Ti-In compound Ti4In3 (space group I4/mmm, no. 139) by DFT-r2SCAN => formation energy per atom -0.24 eV atom⁻¹